ordinary Hf-O bond near the o-phase HfO2(100)/a-SiO2 interface, 0.6 Å into the orthorhombic HfO2 from interface 1, total charge 0, reaction: Hf-O + H2 → Hf-H + H-O | r²SCAN (remark: one path at one site in one model; only H's modes are counted, with one too many at the saddle; not checked against measurements) | zero-point correction to the forward barrier (with hydrogen) 0.079 eV | zero-point correction to the forward barrier (with deuterium) 0.056 eV | zero-point correction to the reverse barrier (with hydrogen) -0.096 eV | zero-point correction to the reverse barrier (with deuterium) -0.068 eV | zero-point correction to the reaction energy (with hydrogen) 0.175 eV | zero-point correction to the reaction energy (with deuterium) 0.124 eV
a regular O atom near the interface of SiO2 on Si0.5Ge0.5(001) strained to Si, 0.5 Å into the amorphous SiO2 from interface 1, total charge +1, reaction: H in a bond of the channel → H on the interface's O | r²SCAN (remark: one path at one site in one model; the reactants have a lower arrangement; only H's modes are counted; not checked against measurements) | zero-point correction to the forward barrier (with hydrogen) -0.073 eV | zero-point correction to the forward barrier (with deuterium) -0.052 eV | zero-point correction to the reverse barrier (with hydrogen) -0.179 eV | zero-point correction to the reverse barrier (with deuterium) -0.127 eV | zero-point correction to the reaction energy (with hydrogen) 0.106 eV | zero-point correction to the reaction energy (with deuterium) 0.075 eV
SiO2 on Si(001), model 2, Si dangling bond (backed by three Si, a model of the Pb1 centre) near the interface, 1.1 Å into the Si from interface 2, total charge 0, reaction: Si• + H2O → Si-OH + H | r²SCAN (remark: one path at one site in one model; the released atom ends up bonded, not free; only H's modes are counted; not checked against measurements) | zero-point correction to the forward barrier (with hydrogen) -0.206 eV | zero-point correction to the forward barrier (with deuterium) -0.145 eV | zero-point correction to the reverse barrier (with hydrogen) -0.067 eV | zero-point correction to the reverse barrier (with deuterium) -0.047 eV | zero-point correction to the reaction energy (with hydrogen) -0.138 eV | zero-point correction to the reaction energy (with deuterium) -0.098 eV
O vacancy in the interfacial region of orthorhombic Hf0.5Zr0.5O2(100) on amorphous Al2O3, 2.1 Å into the orthorhombic Hf0.5Zr0.5O2 from interface 1, total charge 0, reaction: among the atoms of the O vacancy + H2, a step that breaks Zr-H, Hf-H and Al-O and forms Zr-H, Hf-O and O-H | r²SCAN (remark: one path at one site in one model; a more direct path may be much lower; only H's modes are counted; not checked against measurements) | zero-point correction to the forward barrier (with hydrogen) -0.042 eV | zero-point correction to the forward barrier (with deuterium) -0.030 eV | zero-point correction to the reverse barrier (with hydrogen) -0.121 eV | zero-point correction to the reverse barrier (with deuterium) -0.085 eV | zero-point correction to the reaction energy (with hydrogen) 0.078 eV | zero-point correction to the reaction energy (with deuterium) 0.055 eV
O vacancy near the SiO2/strained-Si0.75Ge0.25(001) interface, strain set by Si, 5.7 Å into the amorphous SiO2 from interface 1, total charge 0, reaction: Si-Si + NH3 → Si-NH2 + H-Si | r²SCAN (remark: one path at one site in one model; an end point may not be fully relaxed; may include a change elsewhere in the stack; only H's modes are counted, with one too many at the saddle; not checked against measurements) | zero-point correction to the forward barrier (with hydrogen) -0.016 eV | zero-point correction to the forward barrier (with deuterium) -0.011 eV | zero-point correction to the reverse barrier (with hydrogen) 0.072 eV | zero-point correction to the reverse barrier (with deuterium) 0.051 eV | zero-point correction to the reaction energy (with hydrogen) -0.088 eV | zero-point correction to the reaction energy (with deuterium) -0.062 eV
a Si dangling bond (backed by three Si) near the interface of HfSiO4 on Si(001), 0.5 Å into the Si from interface 2, the lower (001) face of Si against HfSiO4, total charge 0, reaction: Si-F + H2O → Si-OH + HF | r²SCAN (remark: one path at one site in one model; an end point may not be fully relaxed; only H's modes are counted, with one too many at the saddle; not checked against measurements) | zero-point correction to the forward barrier (with hydrogen) -0.027 eV | zero-point correction to the forward barrier (with deuterium) -0.019 eV | zero-point correction to the reverse barrier (with hydrogen) 0.004 eV | zero-point correction to the reverse barrier (with deuterium) 0.003 eV | zero-point correction to the reaction energy (with hydrogen) -0.032 eV | zero-point correction to the reaction energy (with deuterium) -0.022 eV